Calculations on GaAl<sub>2</sub>P<sub>3</sub> (Cmc2<sub>1</sub>, no. 36) with DFT (r2SCAN) yield a formation energy of -0.67 eV atom⁻¹.

With DFT (r2SCAN), we obtain for Hf<sub>2</sub>Pd<sub>3</sub>In (P-3m1, no. 164) a formation energy of -0.70 eV atom⁻¹.

Calculations on Cs<sub>2</sub>SiH<sub>6</sub> (Fm-3m, no. 225) with hybrid DFT (HSE06) yield a formation energy of -0.23 eV atom⁻¹.

With DFT (PBEsol), we obtain for TiNi2CuAl2 (Amm2) a formation energy of -0.43 eV atom⁻¹.